Computed values

We ran r2SCAN on an In atom (bonded to 5 O at 2.06 to 2.23 Å) in amorphous In-Zn oxide (In:Zn = 5:1) (defect-free, quenched sample 3) (remark: such values missed their lab check, which had only other elements; a learned potential made the glass) and found that its quadrupole coupling C_Q of ¹¹⁵In is 289 MHz and its field-gradient asymmetry η is 0.55.
We ran r2SCAN on an In atom (bonded to 5 O at 2.09 to 2.20 Å) in amorphous In-Ga-Zn oxide (In:Ga:Zn = 10:1:1) (defect-free, quenched sample 6) (remark: such values missed their lab check, which had only other elements; a learned potential made the glass) and found that its quadrupole coupling C_Q of ¹¹⁵In is 264 MHz and its field-gradient asymmetry η is 0.59.
We ran r2SCAN on an In atom (bonded to 6 O at 2.13 to 2.29 Å) in amorphous indium zinc oxide with an atomic In:Zn ratio of 1:1 (defect-free, quenched sample 5) (remark: such values missed their lab check, which had only other elements; a learned potential made the glass; the sign means little, as η is near 1) and found that its quadrupole coupling C_Q of ¹¹⁵In is 172 MHz and its field-gradient asymmetry η is 0.96.
When an In atom (bonded to 7 O; 3.72 Å from the defect) at interstitial H (charge +1; as a hydroxyl; nearest metals In at 2.5 Å, In at 2.5 Å, In at 2.7 Å, Ga at 2.7 Å and Ga at 2.7 Å) in amorphous indium gallium oxide with an atomic In:Ga ratio of 1:2 is calculated with r2SCAN (remark: such values missed their lab check, which had only other elements; a learned potential made the glass), the quadrupole coupling C_Q of ¹¹⁵In is -116 MHz and the field-gradient asymmetry η is 0.79.
We ran LAK on r2SCAN geometries on an In atom (bonded to 6 O; 3.90 Å from the defect) at interstitial H (charge -1; as H on metal; nearest metals In at 1.8 Å, In at 2.2 Å, Zn at 2.8 Å, In at 3.2 Å and Ga at 3.4 Å) in amorphous In-Ga-Zn oxide (In:Ga:Zn = 3:2:1) (remark: such values missed their lab check, which had only other elements; a learned potential made the glass; usually not the lowest form at this charge) and found that its quadrupole coupling C_Q of ¹¹⁵In is 349 MHz.
When an In atom (bonded to 6 O at 2.11 to 2.27 Å) in amorphous indium gallium oxide with an atomic In:Ga ratio of 3:1 (defect-free, quenched sample 5) is calculated with HSE06 on r2SCAN geometries (remark: such values missed their lab check, which had only other elements; a learned potential made the glass), the quadrupole coupling C_Q of ¹¹⁵In is 160 MHz.
We ran HSE06 on r2SCAN geometries on an In atom (bonded to 6 O at 2.09 to 2.42 Å) in amorphous indium zinc oxide with an atomic In:Zn ratio of 2:1 (defect-free, quenched sample 3) (remark: such values missed their lab check, which had only other elements; a learned potential made the glass) and found that its quadrupole coupling C_Q of ¹¹⁵In is -216 MHz.
We ran LAK on r2SCAN geometries on an In atom (bonded to 6 O; 3.81 Å from the defect) at an O vacancy holding one H (charge +1; as H on metal; the missing O was bonded to 4 In; nearest metals In at 2.0 Å, In at 2.4 Å, In at 2.5 Å, In at 2.6 Å and In at 3.4 Å) in non-crystalline In2O3 (remark: such values missed their lab check, which had only other elements; a learned potential made the glass) and found that its quadrupole coupling C_Q of ¹¹⁵In is 167 MHz.
We ran r2SCAN on an In atom (bonded to 6 O; to 5 O without the defect; 2.62 Å from the defect) at two interstitial H from a split H2 (charge 0; as one H on metal and a hydroxyl; the metals nearest to either H are In at 1.8 Å, In at 2.6 Å, In at 2.6 Å, In at 2.6 Å and In at 2.7 Å) in amorphous indium gallium zinc oxide with an atomic ratio of In:Ga:Zn = 4:1:1 (remark: such values missed their lab check, which had only other elements; a learned potential made the glass) and found that its quadrupole coupling C_Q of ¹¹⁵In is -159 MHz and its field-gradient asymmetry η is 0.89.